hexagonal ZnMoN2 (P63mc), gap: own, wavelength: 589, thickness: 500 / r²SCAN with independent particles and r²SCANh's gap / polarization anisotropy of the absorption onset 0.41 eV / optical absorption coefficient α at 589 nm 2.32 per μm / maximum theoretical power conversion efficiency (PCE) of a solar absorber layer 500 nm thick 3.1 % / ε∞ (IPA) 11.72
ZrReSi (P-62m) / DFT (r2SCAN) / resistivity ρ at 300 K 47.2 μΩ·cm
tetragonal Mn4OF6 (P42/nmc) / Boltzmann equation in r²SCAN+U / average frequency-normalised phonon broadening at room temperature at the r2SCAN+U level 9.3 %
tetragonal Zn2TeS (I-42d), temperature: 300 / DFT (r2SCAN) / highest principal lattice thermal conductivity (LTC) at room temperature from an r2SCAN phonon BTE calculation 14.54 W m⁻¹ K⁻¹ / κL (avg., isotopically pure, 300 K, r2SCAN-BTE) 15.26 W m⁻¹ K⁻¹ / r2SCAN BTE 4ph share of heat-carrying phonon scattering at room temperature 18.9 % / Λ at κ_cum/κL = 0.5 (r2SCAN phonon BTE, 300 K) 220.1 nm / r2SCAN phonon thermal conductivity in the a direction at room temperature from Boltzmann transport theory 14.19 W m⁻¹ K⁻¹ / κph(300 K) parallel to b from the Peierls–Boltzmann equation at the r²SCAN level 14.19 W m⁻¹ K⁻¹